DFT results

[r2SCAN] ruthenium aluminide [Pm-3m], in biaxial tension in (110), equal strains in the plane, free along its normal (remark: run without spin, though a magnetic state lies lower at the highest stress; past the first instability in r2SCAN): smallest elastic wave modulus when biaxially strained by 8% = 48.8 GPa, smallest elastic wave modulus when biaxially strained by 10% = 24.6 GPa
[transition-state theory on ωB97M-V//PBE0-D3(BJ)] gas-phase reaction Ru(Me-amd)2(CO)2 + H2 → RuH(Me-amd)(CO)2 + HMe-amd, Me-amd: N,N'-dimethylacetamidinato (remark: not checked against measurements; oxidative addition wasn't searched): lg(k′/s⁻¹) at 200 °C and 100 Pa coreactant partial pressure, pseudo-first-order = -6.7, lg(k′/s⁻¹) at 300 °C and 100 Pa coreactant partial pressure, pseudo-first-order = -4.7, lg(k′/s⁻¹) at 400 °C and 100 Pa coreactant partial pressure, pseudo-first-order = -3.3
[r2SCAN-D4/SMD//B3LYP-D4] reaction of Y(OH)2(H2O)–OY(OH)2(H2O) (model compound for Y2O3) with HF and the H3O⁺ ion that cleaves the Y–O linkage in water, 3 further explicit waters, etchant at 1 mol/L, its parts already together, a path on which the metal first binds the new group (remark: this method missed its lab check; rough, as its top isn't a saddle; the metal has fewer neighbors than in many solids, so may react far more easily than its film; the metal may hold too few waters; ωB97M-V's barriers on metals are below measured ones; forms with a further bridge, which can be much lower, were left out): largest free energy barrier at 25 °C measured from the reactants or any preceding minimum = 32.7 kJ/mol, log₁₀(k_TST/s⁻¹) per bond (25 °C, [preassociated etchant] = 1 M) = 7.1
[r2SCAN+rVV10] Pd(110) surface carrying 14.0 adsorbed chlorine atoms per nm², with no termination before adsorption, removal of one surface atom as Pd(g), 0.86 nm² cell (remark: not checked against measurements; a rebuilt layer, which a real surface needn't reach; an upper bound; its electronic state is in doubt; r2SCAN+rVV10's magnetism here may be an artefact): energy cost of removal at the easiest site found, with any ligands abstracted from the surface = 4.91 eV
[HSE06 on r2SCAN geometries] a-InGaZnO (In:Ga:Zn = 1:2:1), O atom (bonded to 2 In and 2 Zn; 3.56 Å from the defect) at an O vacancy holding one H (charge -1; as H on metal; the missing O was bonded to 3 Ga; nearest metals In at 1.6 Å, Zn at 1.7 Å, In at 2.6 Å, Ga at 2.7 Å and Zn at 3.9 Å) (remark: such values missed their lab check; a learned potential made the glass; metals trap two of the electrons, and in HSE06 such forms are almost never as stable as charge +1): C_Q(¹⁷O) = 3.68 MHz
[HSE06] O vacancy with 2 Al in place of 2 Hf beside it near the interface of monoclinic HfO2(001) on amorphous SiO2, 0.7 Å into the monoclinic HfO2 from interface 1 (remark: one site in one model; this method missed its lab check): (+2/0) charge transition level above the VBM of monoclinic HfO2 = 1.30 eV, (0/-2) charge transition level above the VBM of monoclinic HfO2 = 5.30 eV
[PBEsol on rescaled r2SCAN geometries] CuAl2 [I4/mcm], free-standing 2.9 nm thick (100) film, 29 atomic layers, both faces Al-terminated and cut 1.09 Å above the next Al layer, 300 K, current along [010] (remark: not checked against measurements): width-normalised ballistic conductance for a chemical potential shift of -0.2 eV = 28.2 G₀/nm, width-normalised ballistic conductance for a chemical potential shift of -0.1 eV = 28.9 G₀/nm, width-normalised ballistic conductance for a chemical potential shift of +0.1 eV = 27.5 G₀/nm, width-normalised ballistic conductance for a chemical potential shift of +0.2 eV = 28.5 G₀/nm
[HSE06 (relaxed in HSE06)] interstitially incorporated O2 molecule in amorphous InGaZnO4 prepared by melt quenching at 3 K/ps, at a site beside a void where it rests at charge 0 as a triplet O2 molecule, with O bonded to Zn at 2.25 Å, and O bonded to In at 2.52 Å (remark: a learned potential made the glass; not checked against measurements, and a related check on crystals missed; one site in one model): (2-/0) defect level below the bottom of the conduction band = 0.74 eV, (-/0) defect level below the bottom of the conduction band = 0.99 eV, (2-/-) defect level below the bottom of the conduction band = 0.49 eV
[HSE06-D3(BJ)//r2SCAN+rVV10] fluorinated β-phase Ga2O3(010) with 11.6 F per square nanometre, ligand transfer F* + AlCl(CH3)2 → Cl* + AlF(CH3)2, which hands Cl to a top Ga atom (originally bonded to 3 F and 2 O; already with 1 Cl in place of as many F), 1.37 nm² cell (remark: r2SCAN+rVV10 missed its lab check on barriers; a higher saddle may lie on the way; the surface is metastable, as it has a lower form): E_a from the adsorbed state = 0.52 eV, transition-state energy vs. reactants at infinite separation = -1.53 eV
[r2SCAN+rVV10] (001)-oriented polar orthorhombic Hf0.5Zr0.5O2 (space group Pca2_1) between short-circuited (110)-oriented molybdenum electrodes, 10 cation planes thick, ordered alloy, bcc Mo strained to fit the film, abrupt single-domain model, polarization counted from cubic fluorite, at the interface that the polarization points toward (remark: not checked against measurements; the film reconstructed here): number of contacts per unit area between film O and electrode Mo atoms = 11.4 per nm², minimum d(O–Mo) across the interface (film O, electrode Mo) = 2.11 Å, average contact length d_avg from oxygen in the film to molybdenum in the electrode = 2.17 Å, number of contacts per unit area between film Hf and electrode Mo atoms = 13.9 per nm², minimum d(Hf–Mo) across the interface (film Hf, electrode Mo) = 2.79 Å, average contact length d_avg from hafnium in the film to molybdenum in the electrode = 3.27 Å
[r2SCAN ΔSCF] a-InGaZnO (In:Ga:Zn = 2:1:2), Zn atom (neighbours O at 1.97, 2.01 and 2.03 Å; H at 1.61 Å; nearest metal Ga at 3.05 Å; 1.61 Å from the defect) at an O vacancy holding two H (charge +2; as one H on metal and a hydroxyl; the missing O was bonded to 2 In, 1 Ga and 1 Zn; nearest metals Zn at 1.9 Å, In at 2.2 Å, Ga at 2.4 Å, In at 2.6 Å and Zn at 3.2 Å) (remark: not checked against measurements; a learned potential made the glass; without the cell's charged background, about 0.2 eV higher per unit of positive charge): Zn 2p core-level binding energy shift relative to the Zn average in the defect-free film = 0.48 eV
[LAK on r2SCAN geometries] a-GaZnO (Ga:Zn = 5:1), O atom (bonded to 2 Ga and 1 Zn; 3.78 Å from the defect) at interstitial H (charge -1; as a hydroxyl; nearest metals Zn at 2.4 Å, Ga at 2.4 Å, Ga at 2.9 Å, Ga at 3.1 Å and Ga at 3.6 Å) (remark: such values missed their lab check; a learned potential made the glass; metals trap two of the electrons, and in HSE06 such forms are almost never as stable as charge +1; includes a lasting rearrangement of the glass; the sign means little, as η is near 1): C_Q(¹⁷O) = -4.78 MHz
[r2SCAN+rVV10] amorphous HfO2 with 6.7 OH per nm², reaction [C4H10O3P]* + Ru(tmm)(CO)3 → [C4H10O3P]Ru(tmm)(CO)2* + CO (Ru(tmm)(CO)3 = tricarbonyl(trimethylenemethane)ruthenium) at a full inhibitor layer of butylphosphonic acid (bound by BuPO3H2 + OH* → PC4H10O3* + H2O; 3.3 per nm²), less one molecule per cell,, 1.19 nm² cell (remark: an unconfirmed saddle; one patch of a glass that a learned potential made): net Bader charge of the reacting O atom at the TS = -1.51 e, net Bader charge of the reacting Ru atom at the TS = 0.90 e, net Bader charge of the reacting C atom at the TS = 1.13 e
[ωB97X-D3(BJ)] gaseous MoBr(CO)2, name: bromodicarbonylmolybdenum (remark: a ground state's spin is unsure): distance between the molybdenum and bromine atoms = 2.447 Å, center-to-ligand Mo-C separation = 1.997 Å, angle Br-Mo-C = 138 deg, angle subtended at Mo by two C atoms = 84 deg
[r2SCAN] a-InGaZnO (In:Ga:Zn = 4:1:1), H atom (neighbours Zn at 1.67 Å (which has 3 O), In at 2.14 Å (5 O); nearest O at 2.39 and 2.71 Å) at an O vacancy holding one H (charge 0; as H on metal; the missing O was bonded to 3 In and 1 Zn; nearest metals In at 1.9 Å, Ga at 1.9 Å, In at 2.5 Å, In at 3.0 Å and Zn at 3.0 Å) (remark: not checked against measurements; a learned potential made the glass; the structure isn't a minimum in HSE06; it may ionize in a larger cell; this form is never the stable one in HSE06): isotropic part of the ¹H hyperfine tensor = 97 MHz, ¹H A-tensor principal value (smallest by absolute value) = 95.0 MHz, principal hyperfine parameter A_ii of ¹H (second largest in magnitude) = 95.0 MHz, largest-magnitude eigenvalue of the ¹H hyperfine matrix = 102 MHz
[rev-vdW-DF2] Al(CH2CHCH2)I2 adsorbed on Al/Rh-terminated RhAl(110) (remark: some starts fell apart, so it may be short-lived): shortest interfacial Al–Rh bond, adsorbate Al to surface Rh = 2.37 Å, d_min(Al_ads-Al_surf) = 3.08 Å, shortest interfacial C–Rh bond, adsorbate C to surface Rh = 2.39 Å, shortest interfacial I–Rh bond, adsorbate I to surface Rh = 2.77 Å, shortest interfacial I–Al bond, adsorbate I to surface Al = 3.23 Å, max. C-C bond length (adsorbate) = 1.46 Å
[r2SCAN+rVV10] bare, unpassivated (001) surface of the C54 polymorph of TiSi2, surface Ti atom (bonded to 7 Si, and to Cl of the adsorbate; level with the adsorbate-free surface's top heavy atom) beside adsorbed atomic Cl, coverage 0.64 per nm² (remark: the thin slab distorts; the surface is metastable, as it has a lower form; includes a rearrangement of the slab; a bond of the surface opens): minimum Ti–Si bond length = 2.56 Å, d_max(Ti–Si) = 2.89 Å, Ti(surface)-Cl(adsorbate) bond distance = 2.54 Å
[one-shot HSE06 on r2SCAN+rVV10 orbitals and geometries] free-standing (101) slab of polar orthorhombic (Pca21) ZrO2 with 6 cation layers, polar axis c, bare (remark: not checked against measurements; it may have no barrier to the lower form; only metastable; the k-mesh can miss a band edge): EA (bulk band edge, positive polar face) = 0.97 eV, depth of the bulk conduction band minimum below the vacuum level of the negative polar face = 2.45 eV
[ωB97M-V//ωB97X-D3(BJ)] gas-phase protolysis Rh(acac)(cod) + HI → Rh(cod)I + Hacac, Hacac: acetylacetone (enol), acac: acetylacetonate, cod: 1,5-cyclooctadiene (remark: this method missed its lab check on transition metals' reaction enthalpies): molar reaction enthalpy Δ_rH at T = 298 K = 28.2 kJ/mol, reaction Gibbs free energy (T = 100 °C, p = 1 bar) = 7.8 kJ/mol, reaction Gibbs free energy (T = 200 °C, p = 1 bar) = 2.3 kJ/mol, reaction Gibbs free energy (T = 300 °C, p = 1 bar) = -3.1 kJ/mol, reaction Gibbs free energy (T = 400 °C, p = 1 bar) = -8.3 kJ/mol
[optB88-vdW//rev-vdW-DF2] the reaction MoO2(NH3)Cl* → MoO2(NH3)* + Cl* on Mo/N-terminated β-Mo2N(001) (remark: the same calculation in rev-vdW-DF2 missed its lab check; the barrier may be too low, as DFT didn't follow the whole path): transition-state energy relative to the adsorbed reactant = 0.44 eV
[rev-vdW-DF2//r2SCAN+rVV10] bare Mo(110) surface, reaction SiMe3(NHSiMe3) → C6H18NSi2* + H* (by C-H scission; SiMe3(NHSiMe3) = hexamethyldisilazane), 1.12 nm² cell (remark: r2SCAN+rVV10 missed its lab check on barriers): activation barrier relative to the adsorbed state = 0.39 eV, E_TS − E(separated reactants) = -0.48 eV
[HSE06 (partly with r2SCAN force constants) + T-matrix and Boltzmann transport] c-boron phosphide, Ni interstitial defect (Ni_i), neutral, 1e20 defects/cm³ (remark: the same calculation in r2SCAN missed its lab check): lattice thermal conductivity κ_L at 300 K for a boundary mean free path of 20 nm = 32.1 W m⁻¹ K⁻¹, lattice thermal conductivity κ_L at 300 K for a boundary mean free path of 100 nm = 86.0 W m⁻¹ K⁻¹, lattice thermal conductivity κ_L at 300 K for a boundary mean free path of 1000 nm = 163 W m⁻¹ K⁻¹
[RPBE//rev-vdW-DF2] *CH3CH(CH2)OH → *CH3C(CH2)OH + *H over Ru(0001) (remark: not checked against measurements): reaction energy relative to isolated adsorbed species, without coadsorbate interactions = -0.18 eV
[HSE06 on r2SCAN geometries] amorphous In-Ga-Zn oxide (In:Ga:Zn = 1:3:6), Zn atom (bonded to 5 O; 3.39 Å from the defect) at interstitial H (charge -1; as H on metal; nearest metals Ga at 1.6 Å, Ga at 2.3 Å, Zn at 2.6 Å, Zn at 3.1 Å and Zn at 3.3 Å) (remark: such values missed their lab check; a learned potential made the glass; usually not the lowest form at this charge; the sign means little, as η is near 1): C_Q(⁶⁷Zn) = 14.0 MHz